First-principles data

formula	space group	functional	net spin moment [Bohr magnetons per atom]
F14 H20 O7 Si17	P1, No. 1	r2SCAN+rVV10	0.0
Hf1 I1 N1	Cmcm, No. 63	r2SCAN+D4	0.0
Li1 Se2 Zr1	P-3m1, No. 164	r2SCAN+rVV10	0.0
Mn2 Na1 Sb1 Se1	I4mm, No. 107	r2SCAN+rVV10	0.0
Cu1 In3 Pb2 S7	Cm, No. 8	DFT-r2SCAN	0.0
L12 PaIr3	-	DFT-PBEsol	0.0
ThTi2O6	P-31m	r2SCAN+rVV10	0.0
O3-NaTiS2	R-3m, No. 166	DFT-PBE	0.2